Within AM05, Mg6TeS4Se (No. 8) (remark: doubtful: it includes the strain energy of another functional's geometry) is found to have a formation energy from the elements of -1.22 eV atom⁻¹.
K2PbGeBr6 (No. 146) was studied in MS-B86bl, where its directional harmonic mean hole mass ⟨1/m_h*⟩⁻¹ equals 0.466 m0.
Within PET-OMAD-S+D3(BJ) (machine-learned potential), Cd2MgSTe2 (I-4m2) is found to have a lowest optical-branch frequency at the BZ center (negative for an imaginary mode) of 29.24 cm^-1, an average lattice thermal conductivity at 300 K of 3.287 W m⁻¹ K⁻¹, a lattice thermal conductivity perpendicular to the c axis at 300 K of 3.698 W m⁻¹ K⁻¹ and a directionally averaged lattice thermal conductivity at 300 K without isotope scattering of 3.345 W m⁻¹ K⁻¹.
Y6ZnHg3In2 (No. 107) was studied in GGA-PBEsol, where its formation energy from the elements equals -0.55 eV atom⁻¹.